Q: What does HSE06 give for BrCd2HS2 in P2_1/m?
A: The calculated band gap is 3.0 eV.

Task: estimate the G0W0 with spin-orbit coupling result for AlB2BiO6 in R-3c.
Answer: calculated band gap 5.4 eV

Task: estimate the HSE06 result for MgCd2Zn2Se5 in I-4m2.
Answer: calculated band gap 2.1 eV

Task: estimate the HSE06 result for CsCuHfS4Zn in Ama2.
Answer: calculated band gap 3.3 eV

Q: What does HSE06 give for GdAl23Si6O48 in Pm?
A: The calculated band gap is 6.4 eV.

Task: estimate the HSE06 result for BiO3Tl in Pcca.
Answer: calculated band gap 1.8 eV

Task: estimate the r2SCAN result for AlCd2O6Ta in R3.
Answer: calculated band gap 3.5 eV

Task: estimate the HSE06 result for monoclinic LaO4Ta.
Answer: calculated band gap 5.0 eV

Task: estimate the r2SCAN+rVV10 result for MnO12Sn5 in Pmmm.
Answer: calculated band gap 0.6 eV

Q: What does HSE06 give for Ba3IrO6 in P2_1/c?
A: The calculated band gap is 1.9 eV.

Task: estimate the HSE06 result for Hf2NO5Ta in Pca2_1.
Answer: calculated band gap 4.1 eV

Q: What does r2SCAN give for CaH8Mg3Ni2 in P-1?
A: The calculated band gap is 1.5 eV.